With rev-vdW-DF2, we obtain for SiH₂Cl₂* on NbSi₂(101̄2) (Si-terminated) with 6.5 Br per nm² pre-adsorbed (1.53 nm² surface supercell) (remark: the surface itself rearranges; an adsorbed state may be short-lived) a Cl–Si bond length in the adsorbate of 2.06 Å and a Si–H bond length in the adsorbate of 1.48 Å.